Simulation summary

According to transition-state theory on HSE06-D3(BJ)//r2SCAN+rVV10, the reaction Ru(CO)3(tmm·H)* + H2 → RuH(CO)3* + tmm·H2 on methylated amorphous SiO2 (a model of SiOCH), with 2.8 Si-CH3 and 1.4 OH per nm², carrying the product of O-H* + Ru(tmm)(CO)3 → O-Ru(CO)3(tmm·H)* (1.45 nm² slab cell, gas phase at 10 Pa) (remark: not checked against measurements; one patch of a glass that a learned potential made; the precursor's own reaction is doubtful; the slab may have a lower form) has a Arrhenius activation energy of the reaction from the adsorbed state (250 °C) of 1.09 eV, a log10 of the rate constant of the reaction from the adsorbed state in s⁻¹ (250 °C) of -0.2, a log10 of the reverse rate constant in s⁻¹ (250 °C) of -3.6, a Arrhenius activation energy of desorption of the gaseous product (250 °C) of 1.26 eV, a log10 of the rate constant of desorption of the gaseous product in s⁻¹ (250 °C) of 5.4 and a log10 of the reaction probability per collision (250 °C) of -12.9.